At the MACE-MPA-0+D3(BJ) (machine-learned potential) level, Ga2Si4O11 (P-1) shows an enthalpy of formation of -2.66 eV/atom. According to GGA-PBEsol, CsCaCO3F (P-6m2) has an enthalpy of formation of -2.45 eV/atom. At the HSE06+D3(BJ) level, SrCdAsI (R-3m) (-2% biaxial strain in the (0001) plane) shows a calculated E_gap of 1.82 eV. At the HISS level, tetragonal Ni2CuMo (I4/mmm) shows an electronic density of states near the Fermi level (within about 0.2 eV) of 0.562 states/eV per atom and a mean magnitude of the group velocity on the Fermi surface of 3.527 10⁵ m/s.